Computed values

rhombohedral PdFe₂MgO₆ in #146, temperature: 300
functional: DFT-r2SCAN
remark: without scattering by spins
highest principal lattice thermal conductivity (LTC) at 300 K from an r2SCAN phonon BTE calculation: 11.02 W/(m K)
isotope-pure κ_ph at T = 300 K, averaged over directions (BTE, r2SCAN): 10.91 W/(m K)
κ_ph,a (300 K, r2SCAN BTE): 11.02 W/(m K)
r2SCAN lattice thermal conductivity κ_L in the b direction at 300 K from the phonon Boltzmann equation: 11.02 W/(m K)
κ_ph ∥ c (300 K, BTE, r2SCAN): 10.44 W/(m K)

tetragonal SnHgK₂Se₄ in #121
functional: r2SCAN+rVV10
highest principal lattice thermal conductivity (LTC) at 300 K from an r2SCAN phonon BTE calculation: 1.28 W/(m K)